SrMg₂Zn₂O₅ [C2/m, monoclinic] was studied in DFT (r2SCAN), where its formation energy equals -2.35 eV per atom.
Within WC, WPt₈ [I4/mmm, tetragonal] (remark: doubtful: it includes the strain energy of another functional's geometry) is found to have a formation energy of -0.21 eV per atom.
Ti₂MoCu [Fm3̄m, cubic] was studied in PET-OMAD-S (machine-learned potential), where its formation energy equals -0.12 eV per atom.
Within DFT-LDA, TiPtS₃Te [P3m1, trigonal] (remark: doubtful: it includes the strain energy of another functional's geometry) is found to have a formation energy of -0.83 eV per atom.
Cr₂As [P4/nmm, tetragonal] was studied in DFT (r2SCAN) (remark: doubtful), where its formation energy equals 0.02 eV per atom.
Pb₂SeTe [Pmmn, orthorhombic] was studied in r2SCAN+rVV10+SOC (remark: doubtful: it includes the strain energy of another functional's geometry), where its formation energy equals -0.47 eV per atom.
Within SevenNet-0 (machine-learned potential), LuWN₃ [R3c, rhombohedral] is found to have a formation energy of -1.03 eV per atom.
Within r2SCAN+D3(BJ), Mo₃Ru₅ [P6̄m2, hexagonal] is found to have a formation energy of 0.08 eV per atom.
Na₂Cu₂ZrS₄ [C2/m, monoclinic] was studied in hybrid DFT (HSE06), where its formation energy equals -1.18 eV per atom.
CsKPt₂O₄ [Amm2, orthorhombic] was studied in optPBE-vdW (remark: doubtful: it includes the strain energy of another functional's geometry), where its formation energy equals -1.08 eV per atom.
Sc₅CuZn₄ [P4/mmm, tetragonal] was studied in hybrid DFT (HSE06) (remark: doubtful: it includes the strain energy of another functional's geometry), where its formation energy equals -0.38 eV per atom.
PtPS [P2₁3, cubic] was studied in DFT (r2SCAN), where its formation energy equals -0.53 eV per atom.
Within SOGGA, Ba₃Pt₇Ga₂ [C2/m, monoclinic] (remark: doubtful: it includes the strain energy of another functional's geometry) is found to have a formation energy of -0.75 eV per atom.
Within r2SCAN+D3(BJ), a sheet of Hf2PSe2 [R-3m] (1 layer) is found to have a formation energy of -1.44 eV per atom.
A 2D sheet of InGa₃Se₄ [Cm, monoclinic] (1 ML) was studied in DFT-LDA (remark: doubtful: it includes the strain energy of another functional's geometry), where its formation energy equals -0.50 eV per atom.
SrMg₂Rh [R3m, rhombohedral] was studied in DFT (r2SCAN), where its formation energy equals -0.23 eV per atom.
GeSc₂Te₄ [R3m, rhombohedral] was studied in r2SCAN+rVV10, where its formation energy equals -0.99 eV per atom.
Within hybrid DFT (HSE06), Sn₂Ge₃SiC₂ [Pm, monoclinic] (remark: doubtful: it includes the strain energy of another functional's geometry) is found to have a formation energy of 0.65 eV per atom.
Within rVV10, a 2D sheet of Mo₂SSeTe₂ [Cm, monoclinic] (1 ML) is found to have a formation energy of -0.37 eV per atom.
Within LAK, ZrSe₂ [Pca2₁, orthorhombic] (remark: doubtful: it includes the strain energy of another functional's geometry) is found to have a formation energy of -1.32 eV per atom.
Within SevenNet-0 (machine-learned potential), Ti₂Pt₃Zn₂ [R3̄m, rhombohedral] is found to have a formation energy of -0.78 eV per atom.
Within hybrid DFT (HSE06), SrCaAg₄Ge₂S₈ [P222, orthorhombic] is found to have a formation energy of -0.81 eV per atom.
Ta₄Co₃IrGe₄ [R3m, rhombohedral] was studied in MACE-MPA-0 (machine-learned potential), where its formation energy equals -0.17 eV per atom.
In2Ga3As2Sb3 [Imm2] was studied in vdW-DF-cx (remark: doubtful: it includes the strain energy of another functional's geometry), where its formation energy equals -0.14 eV per atom.